According to r2SCAN + T-matrix and Boltzmann transport, Ta on Si's site in 3C-SiC in F-43m (charge +1, no free-carrier scattering, 1e20 defects/cm³) (remark: this method missed its lab check on dopants that give free carriers; the defect's scattering is probably a little low) has a thermal conductivity (lattice part, 200 K) of 201 W m⁻¹ K⁻¹, a thermal conductivity (lattice part, 400 K) of 141 W m⁻¹ K⁻¹ and a thermal conductivity (lattice part, 600 K) of 107 W m⁻¹ K⁻¹.
According to r2SCAN + T-matrix and Boltzmann transport, Zr_{Hf} in monoclinic HfO₂ in P2₁/c, No. 14 (isotropic average, with 1e20 neutral defects per cm³) (remark: this method missed its lab check; the host's anharmonic force constants fit less well than usual) has a thermal conductivity (lattice part, 200 K) of 20.4 W m⁻¹ K⁻¹, a thermal conductivity (lattice part, 400 K) of 9.26 W m⁻¹ K⁻¹ and a thermal conductivity (lattice part, 600 K) of 6.21 W m⁻¹ K⁻¹.
At the r2SCAN + T-matrix and Boltzmann transport level, Mg_{Zn} in B4 ZnO (isotropic average, with 1e20 neutral defects per cm³) (remark: this method missed its lab check) shows a thermal conductivity (lattice part, 200 K) of 70.9 W m⁻¹ K⁻¹, a thermal conductivity (lattice part, 400 K) of 30.6 W m⁻¹ K⁻¹ and a thermal conductivity (lattice part, 600 K) of 18.7 W m⁻¹ K⁻¹.
According to PBEsol (partly with r2SCAN force constants) + T-matrix and Boltzmann transport, Ru_{Al} in wurtzite AlN in P6₃mc, No. 186 (charge state +1, free-carrier scattering neglected, defect concentration 1 × 10²⁰ cm⁻³, directionally averaged) (remark: the same calculation in r2SCAN missed its lab check on dopants that give free carriers; the defect's scattering is probably a little low; from a small supercell, whose images affect the defect strongly) has a thermal conductivity (lattice part, 200 K) of 156 W m⁻¹ K⁻¹, a thermal conductivity (lattice part, 400 K) of 94.7 W m⁻¹ K⁻¹ and a thermal conductivity (lattice part, 600 K) of 69.2 W m⁻¹ K⁻¹.